Simulation summary

With PBE, we obtain for LaBiGa2O6 [R32] a CBM effective mass of 0.41 m_0.